Crystal, Case, Theory, Remark, Result
"thermal ALD of Rh on Rh(111) from Rh(acac)(CO)2, then (CH3)3CNH2", "doses: 10 Pa for 2 s then 100 Pa for 10 s, with 5 s purges, acac: acetylacetonate", a mean-field microkinetic model on optB88-vdW//rev-vdW-DF2 (worse than guessing on published processes), "this model missed its lab check; the model has no sink for the precursor's carbon, so any that stays limits growth; no growth of Rh, with solid C favoured; that may be false, as this functional puts deposition too far uphill", "net GPC (Rh, 200 °C) 0.00 atoms/nm²"
"thermal ALD of RhSi on Si-terminated MnP-type RhSi(011) (axes b < a < c) from [RhCl(PF3)2]2, then SiH3CH3", "doses: 10 Pa for 2 s then 100 Pa for 10 s, with 5 s purges", a mean-field microkinetic model on r2SCAN+rVV10//rev-vdW-DF2 (worse than guessing on published processes), "this model missed its lab check; growth from the precursor alone may be false; some by-products' volatility is assumed; saturation is unsure, as dense layers rebuild the surface; self-limited growth, with solid C favoured; the amount may depend on the film's assumed reach", "net GPC (Rh, 400 °C) 26 atoms/nm²; net GPC (Si, 400 °C) 35 atoms/nm²"